Simulation summary

| Formula | Space group | Theory | V/N [Å3/atom] |
|---|---|---|---|
| Li2MgSn | F-43m | AM05 | 19.2 |